Calculated properties

Task: estimate the r²SCAN result for MnFeGa<sub>2</sub> [P4/mmm].
Answer: formation energy -0.18 eV per atom

Q: What does r2SCAN+rVV10 give for lead pyrotantalate [C2/c]?
A: The formation energy is -2.52 eV per atom.

Task: estimate the PBEsol result for LaRh<sub>2</sub>B<sub>2</sub> [I4/mmm].
Answer: formation energy -0.65 eV per atom

Task: estimate the r²SCAN result for Hf<sub>4</sub>Ti<sub>4</sub>C<sub>5</sub>As<sub>2</sub> [Pmma].
Answer: formation energy -0.99 eV per atom